At the r²SCAN level, amorphous Sb40In12Te27Se21 (remark: a learned potential made the glass) shows a static relative permittivity εr of 38.774.
According to r²SCAN+rVV10, amorphous (Al₂O₃)₀.₆₃₉(TiO₂)₀.₃₆₁ (remark: a learned potential made the glass; this method failed its lab check; its conductivities tend to be low) has an AF thermal conductivity at 100 K of 0.547 W m⁻¹ K⁻¹, an AF thermal conductivity at 150 K of 0.863 W m⁻¹ K⁻¹, an AF thermal conductivity at 200 K of 1.11 W m⁻¹ K⁻¹, an AF thermal conductivity at 250 K of 1.29 W m⁻¹ K⁻¹, an AF thermal conductivity at 400 K of 1.59 W m⁻¹ K⁻¹ and an AF thermal conductivity at 500 K of 1.69 W m⁻¹ K⁻¹.
According to r²SCAN+rVV10, amorphous Si oxynitride with 37% N (remark: a learned potential made the glass) has a ρ of 2.62 g cm⁻³.
At the r²SCAN with HSE06's shift level, amorphous Ge31Te50S19 (remark: a learned potential made the glass; this method failed a lab check: Tauc gap, between like materials) shows a calculated optical band gap Eg from the Tauc plot of 0.740 eV.